{"formula": "intermetallic Hf₂VZn (110) surface", "sg": "No. 123", "case": "20.8 Å thick film", "xc": "HSE06 hybrid DFT", "calculated band gap [eV]": 0.00}
{"formula": "intermetallic NiTi", "sg": "No. 157", "xc": "r2SCAN meta-GGA", "net moment [μB/atom]": 0.20}
{"formula": "intermetallic Au₅CuBi₄", "case": "(110)-cut slab, roughly 12 Å in thickness, outermost Bi sites occupied by Sb", "xc": "HSE06 hybrid DFT", "work function [eV]": 4.65}
{"formula": "InHBr (001) surface", "sg": "No. 12", "case": "13.4 Å thick film", "xc": "DFT-LDA", "ionization energy [eV]": 5.42}
{"formula": "TaW₄MoN₆ (tantalum tungsten molybdenum nitride)", "sg": "No. 156", "case": "neutral Vac_W (site 3 of 4), supercell of 48 atoms", "xc": "r²SCAN+D3(BJ)", "density of states within about 0.4 eV of the Fermi level [states/eV per atom]": 0.562}
{"formula": "RuRhCo3", "sg": "Cm", "xc": "r2SCAN meta-GGA", "net moment [μB/atom]": 1.58}
{"formula": "ScAgAs₂ (scandium silver arsenide)", "case": "(101)-cut slab, ≈11-Å-thick layer with the outermost Ag substituted by Cd, indices in the ordered crystal's lattice basis", "xc": "DFT-LDA", "remark": "doubtful", "density of states within about 0.2 eV of the Fermi level [states/eV per atom]": 0.308}
{"formula": "intermetallic NiCu₃", "sg": "No. 123", "case": "Mn_Cu (next to 8 Cu and 4 Ni), on 1 of 24 sublattice sites", "xc": "r2SCAN meta-GGA", "lattice constant a [Å]": 2.524, "lattice constant c [Å]": 7.048, "mean distance from the doped site to its 12 nearest neighbours [Å]": 2.536, "change in volume per atom [%]": 0.843}
{"formula": "Zr2Co3Si4", "sg": "P21/c", "case": "Ta substituting for Zr, 1 in 8", "xc": "DFT (PBEsol)", "lattice constant a [Å]": 7.252, "lattice constant b [Å]": 6.727, "lattice constant c [Å]": 5.144, "mean distance from the doped site to its 18 nearest neighbours [Å]": 2.938, "change in volume per atom [%]": -0.862}
{"formula": "MgTi₃O₆ (magnesium titanium oxide)", "sg": "No. 148", "case": "(112̄0) slab, 7.7 Å thick film", "xc": "DFT-LDA", "calculated band gap [eV]": 0.23}
{"formula": "MgPd₂As (magnesium palladium arsenide)", "sg": "No. 62", "case": "(001) slab, 14.0 Å thick film", "xc": "HSEsol", "work function [eV]": 4.64}
{"formula": "Ti3VC2P2", "sg": "P3m1", "case": "neutral V-on-Ti antisite (site 3 of 3), 32-atom cell, from the pure elements", "xc": "SCAN+rVV10", "remark": "doubtful: it includes the strain energy of another functional's geometry", "defect formation energy [eV]": 0.77}
{"formula": "Li₆CuB₄O₁₀", "sg": "No. 1", "case": "neutral Vac_O (site 8 of 10), supercell size: 42 atoms, reference: pure elements", "xc": "TPSS", "remark": "doubtful: it includes the strain energy of another functional's geometry", "defect formation energy [eV]": 5.69}
{"formula": "W3Si5C8", "sg": "Cm", "case": "neutral W vacancy (site 2 of 3), 32-atom cell, from the pure elements", "xc": "HSE06 hybrid DFT", "remark": "doubtful: it includes the strain energy of another functional's geometry", "defect formation energy [eV]": 2.28}
{"formula": "Sr₂MgSb₂ (strontium magnesium antimonide)", "sg": "No. 36", "case": "(100) slab, 9.5 Å thick film", "xc": "HSE06 hybrid DFT", "mean distance to the nearest neighbour [Å]": 2.984, "distance between the film's outermost nuclei [Å]": 7.571, "shortest distance between two atoms [Å]": 2.773}
{"formula": "intermetallic TaRh₆Pt₅ (010) surface", "sg": "No. 65", "case": "5.8 Å thick film", "xc": "DFT (PBEsol)", "density of states within about 0.2 eV of the Fermi level [states/eV per atom]": 1.473}
{"formula": "La₈SbPTe₆", "sg": "No. 12", "xc": "HSE06 hybrid DFT", "calculated band gap [eV]": 0.00}
{"formula": "SrSiV₂O₈ (101̄0) surface", "sg": "No. 147", "case": "9.2 Å thick film", "xc": "optB86b-vdW", "remark": "doubtful: it includes the strain energy of another functional's geometry", "surface energy [J/m2]": 0.94}
{"formula": "CeNi₂Si₂ (cerium nickel silicide)", "sg": "No. 139", "case": "(100) slab, 4.0 Å thick film", "xc": "DFT (PBEsol)", "mean distance to the nearest neighbour [Å]": 2.342, "distance between the film's outermost nuclei [Å]": 2.362, "shortest distance between two atoms [Å]": 2.264}
{"formula": "Cd₄OF₆", "sg": "No. 137", "case": "H_F (site 1 of 2), on 1 of 24 sublattice sites", "xc": "DFT (PBEsol)", "calculated widest gap near the Fermi level [eV]": 1.951, "calculated gap between filled and empty levels [eV]": 1.951}
{"formula": "Mg₂YAs₂ (magnesium yttrium arsenide)", "sg": "No. 164", "case": "(112̄0) slab, 10.7 Å thick film", "xc": "BEEF-vdW", "calculated band gap [eV]": 0.00}
{"formula": "intermetallic Mg₃RuRh₂Sn₃ (101̄0) surface", "sg": "No. 189", "case": "13.0 Å thick film", "xc": "HSE06 hybrid DFT", "density of states within about 0.2 eV of the Fermi level [states/eV per atom]": 0.389}
{"formula": "Ni2AuCu", "sg": "P4mm", "case": "(110) surface, 5.7 Å film", "xc": "r2SCAN meta-GGA", "calculated band gap [eV]": 0.00}
{"formula": "Ba₂NiPtO₆ (barium nickel platinum oxide)", "sg": "No. 156", "xc": "DFT (PBEsol)", "remark": "doubtful", "mean electron mass [m_e]": 1.87}
{"formula": "K₂S₂O₅ (010) surface", "sg": "No. 11", "case": "9.2 Å thick film", "xc": "DFT-LDA", "electron affinity [eV]": 2.63}
{"formula": "intermetallic Ca₂Ag₃AlSn₄", "sg": "No. 115", "case": "neutral Vac_Ca, supercell size: 30 atoms, reference: pure elements", "xc": "optB88-vdW", "remark": "doubtful: it includes the strain energy of another functional's geometry", "defect formation energy [eV]": 2.37}
{"formula": "TiMoAlN (titanium molybdenum aluminum nitride)", "sg": "No. 186", "xc": "r²SCAN+D3(BJ)-ATM+SOC", "density of states within about 0.4 eV of the Fermi level [states/eV per atom]": 0.551}
{"formula": "K₂P₃ (potassium phosphide)", "sg": "No. 70", "case": "Sr_K (8-fold site), on 1 of 16 sublattice sites", "xc": "r²SCAN+D3(BJ)-ATM", "calculated widest gap near the Fermi level [eV]": 0.938, "calculated gap between filled and empty levels [eV]": 0.000}
{"formula": "AlTe (aluminum telluride)", "sg": "No. 225", "xc": "PET-OMat-S (machine-learned potential)", "volume [Å³/atom]": 25.1}
{"formula": "Ga5PAs2Sb2", "sg": "Cm", "case": "(010) surface, 8.2 Å film", "xc": "PBEsol+D3(BJ)", "calculated smallest direct gap [eV]": 0.948}
{"formula": "LaNiAgSi2", "sg": "P4/nmm", "case": "(100) surface, 4.2 Å film", "xc": "DFT-LDA", "remark": "doubtful: it includes the strain energy of another functional's geometry", "surface energy [J/m2]": 1.52}
{"formula": "intermetallic Ru₂RhCo₄", "sg": "No. 8", "xc": "r2SCAN meta-GGA", "net moment [μB/atom]": 1.20}